AlSb (space group F-43m), Sr on Al's site
functional: HSE
shortest Sr–Sb bond length, q = +1: 3.14 angstrom
Sr displacement from the ideal lattice site, charge state +1: 1.34 angstrom
shortest Sr–Sb bond length, q = 0: 3.05 angstrom
Sr displacement from the ideal lattice site, charge state 0: 1.18 angstrom
shortest Sr–Sb bond length, q = -1: 3.04 angstrom
Sr displacement from the ideal lattice site, charge state -1: 1.08 angstrom